Calculated properties

Compound, Symmetry, Case, Theory, Remark, Result
a-InGaZnO (In:Ga:Zn = 1:1:2), -, "Ga atom (bonded to 4 O at 1.82 to 1.94 Å), defect-free, quenched sample 7", LAK on r2SCAN geometries, such values missed their lab check; a learned potential made the glass, ⁷¹Ga QCC (C_Q) 21.0 MHz
W substituting for Ni at the coincidence interface of NiAl(110) with Ru(0001), -, "one solute atom per 0.93 nm², matched at 8:15 surface cells, rotated by 30°, Ru strained by -0.2% and -2.2%", RPBE, "the same calculation in r2SCAN missed its lab check; an idealized interface, with no sites tried inside the Ru; the conductor would break within itself first", "Rice-Wang change in work of separation per solute atom, solute on the Ru fracture surface (negative if embrittling) 1.15 eV"
β-Si3N4(0001) with 6.0 NH2 and 6.0 NH per nm², -, "band of the antisymmetric Si-N stretch of NH bonded to two Si (one mode per cell) at the reacting site before the step N-H* + HfCl4 → N-HfCl3* + HCl, 1.5 nm² cell", r2SCAN+rVV10, -, mean length of the bonds involved in the stretch 1.709 angstrom; Cartesian force constant of the bonded pair projected onto the bond axis 20.4 eV/Å²
zb-GaN with 2.08% P on the anion sublattice, -, "stress-free, Ga48PN47 cell", r²SCAN, not checked against measurements, a lattice parameter 4.519 angstrom
"H-precovered AlN(0001), reaction site excepted", -, "reaction GaCl(g) + NH2* → NH(GaHCl)* (insertion in a surface bond) at a surface Al atom, H on three top atoms in four, a neighbouring Al bears H, 1.00 nm² cell", HSE06-D3(BJ)//r2SCAN+rVV10, not checked against measurements; other bonds change too; the surface rearranged as it relaxed, reaction energy from separated reactants to product -1.90 eV
Zr, P63/mmc, Li diffusing interstitially, PBEsol on r2SCAN geometries, the same calculation in r2SCAN missed its lab check, "E_saddle,max − E_sub 1.81 eV"
pristine amorphous Al2O3 surface, -, "one impact of a neutral 35 eV Ar atom, incident along the normal, on a line that passes 0.79 Å from O 0.6 Å below the top and 0.88 Å from Al 1.2 Å below the top, slab at 0 K", r2SCAN molecular dynamics, "not checked against measurements; one trajectory, not a mean; a learned potential made the glass", "number of slab bonds broken and not re-formed between the remaining atoms after relaxation 6; number of new slab bonds among the atoms that stay, after relaxing 9"
amorphous indium gallium zinc oxide (In:Ga:Zn = 1:4:1 in atomic ratio) with interstitial chlorine, -, mean over sites, HISS + transition-state theory with r2SCAN prefactors, a learned potential made the glass; not checked against measurements; a lower hop is often missed; one hop doesn't show how mobile it is, "log10 Γ for the lowest-barrier hop of Cl to another site, Γ in s⁻¹, q = -1, 100 °C -8.7; log10 Γ for the lowest-barrier hop of Cl to another site, Γ in s⁻¹, q = -1, 250 °C -2.4; log10 Γ for the lowest-barrier hop of Cl to another site, Γ in s⁻¹, q = -1, 400 °C 1.1"
"SiO2(101) (α-cristobalite, 4.9 single silanols/nm²)", -, "band of the O-H stretch of weakly hydrogen-bonded OH bonded to Hf and Si (mixed with the O-H stretch of hydrogen-bonded OH bonded to Si; one mode per cell) at the reacting site after the step O-HfCl3* + glycol → O-HfCl2(OCH2CH2OH)* + HCl (earlier: HfCl4 binds at O-H and loses Cl as HCl), 1.6 nm² cell", GGA-PBEsol, another conformer than in r2SCAN+rVV10; the product may have lower forms, mean length of the bonds involved in the stretch 0.980 angstrom
beta-Ga2O3, C2/m, "S-Zn pair (S(O)–Zn(Ga)), charge +3, on the Ga site with 6 O at 1.94 to 2.08 Å and the O site with 4 Ga at 1.87 to 2.07 Å, atom: S with 2 O at 1.59 Å, 1 Zn at 2.31 Å and 1 Ga at 2.45 Å, part of the defect", PBEsol ΔSCF on r2SCAN geometries, "such values missed their lab check, which had only other elements", S 2p binding energy minus that of sulfur substituting for oxygen in charge state 0 5.31 eV
In-doped wurtzite GaN with In on 8.33% of cation sites, -, "(0001) film at -1% biaxial strain, one quasi-random Ga44In4N48 cell, uniform polarization reversal through the layered hexagonal structure", r2SCAN+rVV10, -, volume per cation at the transition state 22.98 Å3; axial ratio c/a at the transition state 1.659; computed energy gap (at the transition state) 2.34 eV
a-In-Zn-O (cation ratio In:Zn = 1:2), -, "In atom (bonded to 4 O; to 5 O without the defect; 3.50 Å from the defect) at interstitial H (charge +1; as a hydroxyl; nearest metals In at 2.5 Å, In at 2.5 Å, In at 2.6 Å, In at 2.7 Å and In at 3.5 Å)", r²SCAN, "such values missed their lab check, which had only other elements; a learned potential made the glass; includes a lasting rearrangement of the glass", ¹¹⁵In quadrupolar coupling constant C_Q -310 MHz; EFG tensor asymmetry 0.15
ordered GeSe0.25S0.75, P-1, "O replacing S (O(S)), an ordered alloy, on the 2i site with 3 Ge neighbours at a mean 2.43 Å, with the pure elements as reservoirs", HSE, not checked against measurements, formation energy for EF in the middle of the band gap -1.15 eV; most stable charge state with the Fermi level at midgap 0.00 e; charge-state 0 formation energy (EF at the VB maximum) -1.15 eV; charge-state -2 formation energy (EF at the VB maximum) 1.92 eV
near-interface Si dangling bond with three N back-bonds at Si3N4 on both polar faces of GaN, -, "1.0 Å into the amorphous Si3N4 from interface 2, the N face, (000-1), of GaN against Si3N4, total charge 0, reaction: Si• + HF → Si-F + H", HSE, "one path at one site in one model; the released atom ends up bonded, not free; the top is that of the reactants' approach, before the bond breaks; not checked against measurements", transition-state energy relative to the isolated neutral dangling bond and gas-phase HF 0.18 eV
intermediate in the aqueous cleavage of the Si-O bond of Si(CH=CH2)(CH3)2-OSiH3 (a cluster model of a silylated oxide or low-k film) by F⁻, -, "3 further explicit waters, etchant at 1 mol/L, associative path; at this point: adduct", ωB97M-V/SMD//B3LYP-D4, -, Si(central)–O(leaving) Wiberg index 0.47; intrinsic atomic orbital partial charge on the central silicon atom 1.52 e; IAO atomic charge on the departing O atom -1.01 e; Wiberg bond order (WBO) of the new silicon–fluorine bond 0.33
TiN, Fm-3m, "[11-2]-oriented open step on the titanium-terminated (111) face, unreconstructed, one layer high, from the vicinal (153) surface with terraces 4.5 Å wide, second lowest-energy edge termination in PBEsol at midway chemical potentials, whose least coordinated atom is Ti with 2 neighbours, stoichiometric", RPBE on rescaled PBEsol geometries, the same calculation in r2SCAN+rVV10 missed its lab check; the unreconstructed terrace may be unstable against steps, step formation energy E_step per unit cell along the step 430 meV; step line energy 82.0 meV/Å
reaction Mo(CH2CHCH2)Cp(CO)2* → Mo(CH2CHCH2)Cp(CO)* + CO* on Mo(321) precovered with 1.8 CH2CHCH2 per nm², -, 1.67 nm² cell, RPBE//rev-vdW-DF2, "the layer rearranges into a higher form than its reference, and a lower one may exist; an adsorbate's ring lies on the surface, and has nearly left its metal; the search may have missed a lower arrangement of the layer", forward activation barrier from the adsorbed reactant 0.32 eV
a-In-Ga-O (cation ratio In:Ga = 1:2), -, "O atom (bonded to 1 In and 2 Ga at 1.84 to 2.11 Å) (the lower in coupling of 2 such), defect-free, quenched sample 7", r2SCAN with semicore states, such values missed their lab check; a learned potential made the glass, oxygen-17 quadrupolar coupling C_Q 4.03 MHz
La(tBu)Cl2 + e⁻ → LaCl2 + (CH3)3C⁻ (gas phase), -, -, CCSD(T)//ωB97X-D3(BJ), not checked against measurements, thermochemical threshold at 0 K 2.61 eV
HfSiO4, I41/amd, "Si-H pair (Si(Hf)–H(i)), charge +1, atom: Si with 5 O at 1.69 to 1.96 Å and 1 Si at 2.53 Å, part of the defect", PBEsol ΔSCF on r2SCAN geometries, such values missed their lab check; the frozen core may make Si's shifts 10 to 20% too large, binding-energy shift of the Si 2p photoemission peak from its position in the defect-free material 2.47 eV
the reaction AlHCl2* → AlCl2* + H* on Al-terminated D023-ZrAl3(110), -, -, harmonic transition-state theory on RPBE//rev-vdW-DF2, -, "log10 of the rate constant of the forward reaction in s⁻¹ at 200 °C 11.0; log10 of the rate constant of the forward reaction in s⁻¹ at 300 °C 11.5; log10 of the rate constant of the forward reaction in s⁻¹ at 400 °C 11.8; log10 of the reverse rate coefficient in s⁻¹ per surface site at 300 °C, for unit coverages of the reacting species 11.7; log10 of the fraction of gas-phase collisions with the surface that lead to reaction at 300 °C 0.0"
a-InGaZnO (In:Ga:Zn = 3:2:1), -, nearest metal to an H on metal at interstitial H (charge -1), LAK ΔSCF on r2SCAN geometries, not checked against measurements; a learned potential made the glass; some sites aren't minima in HSE06; some sites include a lasting rearrangement of the glass; most sites probably have a lower form, "In 3d binding energy shift scatter (1σ, 16 sites where the selected atom is In) 0.34 eV"
gas-phase formation of CoI(CO)3 and Al(CH2CHCH2)I2 from Co(CH2CHCH2)(CO)3 and AlI3 via ligand exchange, -, -, ωB97X-D3(BJ), -, Co–I internuclear separation for the new bond in the first-listed product 2.45 angstrom; Mayer's bond order for the new cobalt-iodine bond in the first-listed product 1.01; Hirshfeld partial charge on the Co atom of the first product 0.02 e; newly formed Al–C bond distance in product 2 1.95 angstrom; Al–C Mayer bond order in the second product (new bond) 1.57; Hirshfeld partial charge q(Al) in the second product 0.38 e
unmodified ruthenium (0001), -, "ordered monolayer of the thiol C6H5F9S (R-SH → RS* + ½ H2, R = 1H,1H,2H,2H-perfluorohexyl), 2.27 molecules per nm², 1 per cell", rev-vdW-DF2, -, "number of gauche dihedrals in the tail chains 0 per cell; average number of bonds between adsorbate and surface, Nb 3 per molecule; mean molecule–substrate sulfur–ruthenium bond distance 2.30 angstrom"
monoclinic P21/c Hf0.5Zr0.5O2 with uncompensated V_O on 1.56% of the O sites, -, "clamped to the polar phase's (111) plane at -2% biaxial strain, in its own lowest orientation, one quasi-random Hf16Zr16O63 cell", HSE06 on r2SCAN+rVV10 geometries, not checked against measurements; the monoclinic phase is strongly distorted, "highest occupied level relative to that of the polar Pca2_1 film, aligned at the anions 0.05 eV; lowest unoccupied level relative to that of the polar Pca21 film, aligned at the anions 0.08 eV"
Cp adsorbed on Si/Ti-terminated Ti5Si3(0001), -, -, RPBE//rev-vdW-DF2, the same calculation in rev-vdW-DF2 missed its lab check; the program warned about an electronic state, ΔE_form (ref. CH4(g) and H2(g)) 5.51 eV
amorphous In-Ga-Zn oxide (In:Ga:Zn = 1:3:2), -, "O atom (bonded to 1 In and 2 Ga; 3.54 Å from the defect) at interstitial H (charge -1; as a hydroxyl; nearest metals Ga at 2.3 Å, Zn at 2.4 Å, Zn at 2.7 Å, In at 2.8 Å and Ga at 2.8 Å)", r²SCAN, "such values missed their lab check; a learned potential made the glass; metals trap two of the electrons, and in HSE06 such forms are almost never as stable as charge +1; includes a lasting rearrangement of the glass", oxygen-17 quadrupolar coupling C_Q 4.44 MHz; EFG tensor asymmetry 0.29
"Zn-doped BAs (F-43m, 6.25% of B sites substituted, 2.3×10²¹ cm⁻³)", -, "periodic array of neutral dopants, at the undoped r2SCAN lattice, no spin-orbit coupling", TASK on r2SCAN geometries, "the same calculation in HSE06 missed its lab check; the mass is rough, as the band is strongly mixed", hole optical effective mass 0.357 m_e; bare plasma energy 2.97 eV
Cu(cyclo[CCHCHCHCH]) adsorbed on Al/Cu-terminated θ-CuAl2(101), -, -, rev-vdW-DF2, this method missed its lab check, "energy of formation from Cu(s), CH4(g) and H2(g) 5.88 eV"
polar o-ZrO2 co-doped on the cation sublattice with Sc (6.25%) and W (3.12%), -, "stress-free, one quasi-random Zr29Sc2WO64 cell, single domain, axis 1 the long one and 3 along the polarization as counted from fluorite", r2SCAN+rVV10, not checked against measurements, stiffness coefficient C44 86 GPa; stiffness coefficient C55 85 GPa; stiffness coefficient C66 122 GPa
Ge dangling bond with two Ge and one O back bonds near the Ge(001)/SiO2 interface, -, "0.6 Å into the Ge from interface 1, total charge 0, reaction: Ge• + HCl → Ge-Cl + H", r2SCAN+rVV10, "one path at one site in one model; a route with other bond changes is lower; the released atom ends up bonded, not free; an end point may not be fully relaxed; may include a change elsewhere in the stack; more than one step, with one saddle converged; not checked against measurements", transition-state energy relative to the isolated neutral dangling bond and gas-phase HCl 1.41 eV
monoclinic ZrO2, -, "Mg-N pair (Mg(Zr)–N(O)), charge 0, spin 1/2, on the O site with 3 Zr at a mean 2.09 Å, about C1 symmetry, nucleus: Mg with 6 O at 2.01 to 2.30 Å and 1 N at 2.39 Å, part of the defect, 2.39 Å from the atom with the most spin", r2SCAN on HSE06 geometries, the isotropic part lacks core polarization, isotropic part of the ²⁵Mg hyperfine tensor 2.42 MHz; ²⁵Mg axial hyperfine parameter b (A∥ = a + 2b) -0.25 MHz